{"compound": "Li4WO5", "space_group": "No. 79", "method": "RPA@r²SCAN", "formation energy [eV per atom]": -2.33}